First-principles data

Task: estimate the r2SCAN+rVV10 result for Pca2₁ Hf0.5Zr0.5O2 with 3.12% Zn on cation sites, compensated by vacancies on 1.56% of O sites ((111) film at +2% biaxial strain, one quasi-random Zr16Hf15ZnO63 cell, single domain, axis 1 the long one and 3 along the polarization as counted from fluorite) (remark: not checked against measurements).
Answer: elastic tensor component C11 283 GPa, elastic tensor component C22 367 GPa, elastic tensor component C33 372 GPa, elastic tensor component C23 115 GPa, elastic tensor component C13 77 GPa and elastic tensor component C12 100 GPa

Task: estimate the ωB97X-D3(BJ) result for the pre-reactive complex in the gas-phase insertion reaction of SiH2I2 with GeH2 to give GeH3SiHI2 (singlet).
Answer: entropy minus the summed entropies of the isolated reactants, all at 1 bar and 298 K -139.7 J/(mol K), length of the additional I-Ge bond between the two reactants 2.82 angstrom, I-Ge Mayer bond order (extra bond between the reactants) 0.47 and Hirshfeld fragment charge (first reactant) 0.18 e

Q: What does HSE06 on r2SCAN geometries give for rhodium interstitial in amorphous Ge2As3Se5 (charge +2, Fermi level at mid-gap, mean over cells' lowest sites) (remark: not checked against measurements; a learned potential made the glass; the guest binds to a flaw of the glass in some cells; charge or spin leaves the guest in some cells; the glass settled further in some cells)?
A: The solution energy relative to a free Rh atom is -4.03 eV.

Task: estimate the r2SCAN meta-GGA result for a C-for-O substitution in hafnium zirconate (space group Pc) (on the O site with 2 Hf + 2 Zr neighbours at a mean 2.19 Å, net spin 0 μB at charge +4 and 1 μB at charge +3, in a metastable form at charge +4) (remark: it has rearranged away from the named sites; such values missed their lab check).
Answer: full width at half maximum of the emission band at 0 K for electron capture at charge +4 0.54 eV